DFT results

Formula	Symmetry	Method	Lowest zone-centre optic mode frequency (negative when imaginary) [cm^-1]
B20 PtAl	P213	MACE-MPA-0 (machine-learned potential)	85.70